formula  space group  case  theory  remark  result
adsorbed layer of Ti atoms on Si-terminated C54-TiSi2(111)  -  slab area 1.36 × 10⁻¹⁴ cm² per cell  optB88-vdW//rev-vdW-DF2  not checked against measurements; the surface itself rearranges; at best metastable in rev-vdW-DF2; lies above a mixture of thinner and denser layers in rev-vdW-DF2; may be far too high, as forms that rebuild the surface were set aside  average formation energy per adsorbate at a coverage of 8.8 nm⁻², relative to bulk Ti -0.05 eV
ZrCo6Ge6  P6/mmm  r2SCAN structure  HSE06 + Boltzmann transport with a constant relaxation time  the same calculation in r2SCAN missed its lab check on Hall coefficients for a constant mean free path; so anisotropic that a polycrystal's value can lie far from the mean  initial slope dρ_H/dB of the ordinary Hall resistivity for B ∥ a at 295 K (negative if electron-like) 1.93 ×10⁻¹⁰ m³/C; low-field ordinary Hall coefficient R_H at 295 K for B ∥ c 5.33 ×10⁻¹⁰ m³/C; 295 K ordinary Hall coeff. (low field, avg. over directions, − for electrons, + for holes) 3.06 ×10⁻¹⁰ m³/C
gas-phase unimolecular decomposition of the PdOF cation to PdF + O⁺  -  -  ωB97M-V//ωB97X-D3(BJ)  not checked against measurements  dissociation energy D_0 5.25 eV
hexagonal Mg2Ni  P6222  r2SCAN structure  PBEsol  -  ρ₀λ product along a (constant mean free path approximation) 16.8 ×10⁻¹⁶ Ω m²; (ρ₀λ)_c, constant mean free path 11.8 ×10⁻¹⁶ Ω m²; ρ_0λ from the directionally averaged conductivity in the constant-mean-free-path approximation 14.7 ×10⁻¹⁶ Ω m²
transition state of the gas-phase addition Ta((CH3)3CN)(N(CH3)2)3 + CH3OH → Ta((CH3)3CNH)(N(CH3)2)3(CH3O)  -  on the singlet surface  ωB97X-D3(BJ)  -  H···O separation in the bond undergoing cleavage 1.20 Å; Mayer bond order of the breaking H–O bond 0.49; r(Ta–O) for the bond being formed 2.33 Å; Ta–O Mayer bond order (forming bond) 0.44; r(H–N) for the bond being formed 1.32 Å; H–N Mayer bond order (forming bond) 0.36
Au (gold)  #225  Au-site Re at the (111) ISF  r2SCAN  this method missed its lab check  Δγ per 1% of sites (dilute random solution estimate) 6.0 mJ/m²
Mn(EtCp)2 adsorbed on bare Cu(111)  -  molecular adsorption, coverage 0.67 nm⁻²  r²SCAN+rVV10  -  minimum non-bonding separation of adsorbate H from surface Cu 2.49 Å; largest change in Mn–C bond distance upon adsorption 0.011 Å
AlMe2(OiPr) adsorbed on amorphous Si3N4 with 4.3 NH2 and 4.3 NH per nm²  -  molecular adsorption, coverage 0.86 nm⁻²  r²SCAN+rVV10  one small patch, and a learned potential made the glass; the surface is metastable, as it has a lower form  Q_Bader(adsorbate), net 0.01 e; adsorption-induced vacuum level shift 0.70 eV
a-HfO2 slab with 6.7 surface OH per nm²  -  reaction O-H* + MoCl5 → O-MoCl4* + HCl at a full inhibitor layer of ethanol (bound by EtOH + OH* → C2H5O* + H2O; 5.9 per nm²), less one molecule per cell,, A = 1.19 nm², P = 10 Pa  transition-state theory on HSE06-D3(BJ)//r²SCAN+rVV10  not checked against measurements; from a constrained structure, not a true saddle; its electronic state is in doubt; one patch of a glass that a learned potential made; the separated products may be too high; with estimated vibrations  log10 of the net rate per site in s⁻¹ at 250 °C, for this reaction in the absence of competing ones 2.7; log10 of the net rate per site in s⁻¹ at 400 °C, for this reaction in the absence of competing ones 2.0; log10 of the net rate per site in s⁻¹ at 550 °C, for this reaction in the absence of competing ones 1.3
Al3Sc (scandium trialuminide)  #221  suspended (100)-oriented film, 1.02 nm in thickness,, 5 atomic layers, Al-terminated on both sides, T = 300 K, transport along [011]  RPBE on rescaled r²SCAN geometries  not checked against measurements  ballistic conductance divided by width (G_b/W) 7.21 G₀/nm; ballistic Landauer conductance per cross-sectional area G/A 0.540 ×10¹⁵ S/m²; ballistic conductance per unit area relative to bulk 0.962; ratio of electrical conductivity to that of the bulk for a common constant relaxation time 0.871
GaN(0001), with three Cl for every four top Ga atoms  -  etch step *GaCl2 + HF(g) → *GaCl2-F + H (on 1 N) (HF splitting its H-F bond), periodic surface cell, 1.05 nm² in area  r²SCAN+rVV10  the polar slab has an unscreened field; the saddle covers only a later part of the step  Ga-F separation at the saddle point (bond formed in the reaction) 1.87 Å; interatomic F-H distance in the activated complex (bond cleaved by the reaction) 1.18 Å; ω_imag at the TS, lower bound on its absolute value 808 cm^-1
porous organosilicate glass (SiCOH) with two methyl groups to three Si (modelled as Si27C18O45H54)  -  one NH3 molecule, at one cell's lowest site, centred 2.67 Å from the nearest atom of the undisturbed glass, closest contact H to H 2.64 Å  r²SCAN+rVV10  not checked against measurements; the glass is a bond-switching model  E_sol (vs. free gas, < 0 if bound) -0.35 eV; E_sol(with ZPE) − E_sol(without ZPE) 0.05 eV
loss of one Cl atom from adsorbed SiBr3Cl to the surface, forming SiBr3* and Cl*, on Si-terminated MoSi2(112) in the tetragonal phase  -  -  RPBE//rev-vdW-DF2  -  E_a,app (from the gas-phase reactant) 0.97 eV
reaction SiF* → F* + Si* on Si-terminated MnP-type RhSi(011) (axes b < a < c)  -  -  optB88-vdW//rev-vdW-DF2  the same calculation in rev-vdW-DF2 missed its lab check  activation energy (E_a) relative to the adsorbed reactant state 0.56 eV
gas-phase dissociation InF3(thf) → InF3 + THF  -  thf: tetrahydrofuran  B2GP-PLYP-D3(BJ)//ωB97X-D3(BJ)  not checked against measurements  0 K bond dissociation energy 1.41 eV
gas-phase dissociative ionization e⁻ + Mo(EtCp)(CO)2 → Mo(CO)2 + EtCp⁺ + 2 e⁻  -  -  B2GP-PLYP-D3(BJ)//ωB97X-D3(BJ)  not checked against measurements; a ground state's spin is unsure  thermodynamic energy threshold E_thr at 0 K 12.46 eV
amorphous In-Ga-Zn oxide (In:Ga:Zn = 2:2:1)  -  O atom (bonded to 3 In and 1 Ga at 2.04 to 2.36 Å), defect-free, quenched sample 6  LAK on r²SCAN geometries  such values missed their lab check; a learned potential made the glass  electric quadrupole coupling constant C_Q of the O-17 nucleus 2.73 MHz
gaseous IrBr(CO)3  -  name: bromotricarbonyliridium  binary-encounter-Bethe (BEB) theory on Hartree-Fock orbitals with an ωB97M-V threshold  not checked against measurements; Hartree-Fock's electronic state may differ from DFT's  maximum total electron-impact ionization cross section 16.6 Å²; electron ionization (EI) cross-section peak energy 82 eV
polar orthorhombic (Pca21) ZrO2 with Y on 12.5% of the cation sites and F on 6.25% of the anion sites  -  stress-free, one quasi-random Zr28Y4O60F4 cell  r²SCAN+rVV10  -  unit-cell volume per cation site 34.69 Å³; mean polar shift of the anions from ideal fluorite positions 0.278 Å
gaseous WF4(OH)  -  name: tetrafluoro(hydroxo)tungsten  ωB97X-D3(BJ)  -  maximum Hirshfeld atomic spin population for F 0.07; sum of Hirshfeld spin populations on O and H of the hydroxo ligand 0.06
amorphous 4:1:1 indium-gallium-zinc oxide  -  In atom (bonded to 5 O; 3.32 Å from the defect) at interstitial H (charge -1; as a hydroxyl; nearest metals In at 2.4 Å, Zn at 2.5 Å, In at 2.5 Å, In at 2.8 Å and In at 2.9 Å)  r2SCAN  such values missed their lab check, which had only other elements; a learned potential made the glass; metals trap two of the electrons, and in HSE06 such forms are almost never as stable as charge +1; includes a lasting rearrangement of the glass  ¹¹⁵In quadrupolar coupling constant C_Q -129 MHz; EFG asymmetry parameter η 0.82
Mo(C6H6)(NH2)_ads → Mo(C6H6)_ads + NH2_ads on Mo2N(001) (β phase, Mo/N surface termination)  -  -  harmonic transition-state theory on rev-vdW-DF2  this method missed its lab check on barriers  log10 k_f(200 °C) in s⁻¹ 5.6; log10 k_f(300 °C) in s⁻¹ 6.9; log10 k_f(400 °C) in s⁻¹ 7.8; log10 of the backward rate constant in site⁻¹ s⁻¹ at 300 °C and unit coverages 9.0
the gas-phase ligand exchange RuF5 + Si2H6 → RuHF4 + SiH3SiH2F  -  -  r²SCAN-D4//ωB97X-D3(BJ)  not checked against measurements  enthalpy of reaction at 298 K -176.9 kJ mol⁻¹
(101)-oriented α-cristobalite SiO2 with 4.9 single surface silanol groups per square nanometer  -  etch step (*O)3SiH + H2O(g) → (*O)3Si(OH) + H2(g) (H2O replacing H), simulation box with 1.63 nm² in-plane area  HSE06-D3(BJ)//r²SCAN+rVV10 with a ωB97M-V cluster correction  r2SCAN+rVV10 missed its lab check on barriers  E_a (from the adsorbed state) 2.02 eV; barrier height relative to the separated reactants 1.31 eV; backward activation energy E_a,b (adsorbed products as reference) 2.47 eV